Computed values

compound; symmetry; system; functional; conduction band minimum below the vacuum level [eV]
Ba₂GaSnAs; No. 11; (100) surface plane, 7.5 Å thin film; HSE12s+SOC; 2.9
SnGe5; Cmc21; (100) surface, 12.3 Å film, hydrogen-capped; vdW-DF-C09; 3.4
paratellurite (tellurium(IV) oxide); -; (101) surface plane, 4.1 Å thin film; TM; 3.6
ordered Sn₀.₂₅Si₀.₂₅Ge₀.₅; No. 26; (010) surface plane, 7.1-Å-thick slab passivated with hydrogen; r2SCAN meta-GGA; 3.6